Calculated properties

Crystal & System & Theory & Remark & Result \\
\hline
CH3CH2CH2CH2 adsorbed on Si/Ti-terminated C54-TiSi2(131) (axes a < b < c) & - & rev-vdW-DF2 & this method missed its lab check & ΔE$_f$ [CH$_4$(g)/H$_2$(g) reference] 1.63 eV \\
reaction Ru(acac)2(CO)2* → Ru(acac)2(CO)* + CO* on Ru(10-15) precovered with 1.2 acac per nm² & 1.69 nm² cell, acac: acetylacetonate & rev-vdW-DF2 & this method missed its lab check on clean surfaces' barriers; any barrier to entering the layer is left out & energy of the activated complex relative to the reactant in the gas phase -2.48 eV \\
cubic GaAs & Pt interstitial, BTE-RTA at 300 K, neutral defect density of 1e20 cm^-3 & PBEsol (partly with r2SCAN force constants) + T-matrix and Boltzmann transport & the same calculation in r2SCAN missed its lab check; rough, as an atom is too loosely held to be harmonic & phonon frequency f_50 at 50% of the accumulated κ$_{ph}$ 1.7 THz; phonon mean free path at 50% cumulative thermal conductivity 64 nm \\
amorphous mixed oxide of indium, gallium and zinc in the atomic proportions 1:2:1 & O atom (bonded to 4 In; 2.87 Å from the defect) at an O vacancy (charge 0; the missing O was bonded to 2 In, 1 Ga and 1 Zn; nearest metals Zn at 1.7 Å, In at 2.1 Å, In at 2.1 Å, Ga at 2.5 Å and In at 3.3 Å) & r2SCAN meta-GGA & not checked against measurements; a learned potential made the glass; with the core hole its sign may differ & O 1s XPS binding energy shift (initial-state approximation) referenced to the mean of all O sites in the defect-free film 0.11 eV; change in the atom's initial-state O 1s binding energy on introducing the defect 0.10 eV \\
cubic Dy$_2$O$_3$ & Rh replacing Dy, at the 8a Wyckoff position with 6 O nearest neighbours, average distance 2.28 Å & G0W0@r2SCAN + r2SCAN relaxation energies & less sure for a partly filled d or f shell; a charge may not be stable; an unsure finite-size correction; the host's gap may be too narrow; not converged with the cell's size; not checked against measurements & (3−/4−) level relative to the valence band maximum 5.53 eV \\
substitutional gallium (Ga_Si) near the interface in an amorphous SiO$_2$-on-InGaZnO$_4$ stack, both layers amorphous & d = 5.7 Å from interface 1 into a-SiO$_2$, local coordination 4 × O & HSE06 hybrid DFT & one site in one model; this method missed its lab check & E$_t$ − E$_v$ (0/-1), a-InGaZnO$_4$ 0.71 eV; CTL (0/-1) depth below the a-InGaZnO$_4$ CBM 1.91 eV; E$_t$ − E$_v$ (0/-1), a-SiO$_2$ 1.47 eV; CTL (0/-1) depth below the a-SiO$_2$ CBM 6.01 eV \\
Sc in place of one Al atom 2.2 Å below the Al/Ir-terminated IrAl(110) surface & - & RPBE on rescaled rev-vdW-DF2 geometries & the same calculation in rev-vdW-DF2 missed its lab check on pure metals & energy to replace one aluminum atom with scandium using the elemental solids as reservoirs 0.05 eV; segregation energy relative to the equivalent site 4.4 Å below the surface (negative if this site is favored) -0.01 eV \\
pristine Au(111) & ordered monolayer of C6H6O (R-OH → RO* + ½ H2, R = phenyl), packing density 3.92 molecules/nm², 2 per supercell & optB88-vdW on rev-vdW-DF2 geometries & not checked against measurements; noisy by about 0.05 eV; without the herringbone reconstruction & work function of the bare surface 5.50 eV \\